First-principles data

| Compound | Space group | System | Theory | Remark | Result |
|---|---|---|---|---|---|
| cubic NiIr7 intermetallic | No. 225 | - | LDA | - | magnetic moment 0.19 μB per atom |
| TiMo2Si6 | C222 | - | HSE06 | doubtful: it includes the strain energy of another functional's geometry | ΔH_f -0.54 eV per atom |
| orthorhombic Hf3ZrCN3 | No. 47 | - | MACE-MPA-0 (machine-learned potential) | - | K_0 285 GPa |
| TiAuGa | F-43m | - | RPA@r2SCAN | - | ΔH_f -0.38 eV per atom |
| HfTiSi | P-62m | - | PBEsol | - | N(E) within ~0.2 eV of E_F 0.521 states/eV per atom; Hill shear modulus 94.37 GPa; E_VRH 234.8 GPa; C11 281.7 GPa; C12 80.37 GPa; C13 111.8 GPa |
| monoclinic Sr2ZnCd3Sn2Si2 | No. 5 | same cell size and shape as Sr2ZnCd3Ge2Si2 | HSE06 | - | theoretical VBM–CBM gap 0.00 eV |
| Zr2HfIn3 | P4/mmm | - | r2SCAN | - | phonon-induced electrical resistivity parallel to the basal plane at 300 K 11.72 μΩ cm; e-ph resistivity at 300 K (I ∥ c) 33.03 μΩ cm; e-ph coupling constant 0.322; electron mean free path (EMFP) at 300 K 8.879 nm |
| cubic ZrAgCu4 intermetallic | No. 216 | - | r2SCAN+rVV10 | - | N(E) within ~0.2 eV of E_F 0.525 states/eV per atom |
| monoclinic MgZn3S2Se2 | No. 5 | - | r2SCAN | - | ΔH_f -1.07 eV per atom |
| Ag2PbCl4 | C2/m | - | PET-MAD-S 1.6 (machine-learned potential) | - | Hill shear modulus 6.51 GPa; E_VRH 17.91 GPa; VRH Poisson's ratio 0.374; longitudinal sound speed in the polycrystalline material 2.590 km/s; shear sound speed (polycrystalline) 1.161 km/s; θ_D from the mean sound velocity 128.8 K |
| tetragonal lead telluride (PbTe3) | No. 123 | - | PET-OMAD-S (machine-learned potential) | - | C44 2.31 GPa; VRH Poisson's ratio 0.382 |
| AuIn3As2Te2 | P-4m2 | - | HISS | - | theoretical lowest direct bandgap 0.231 eV |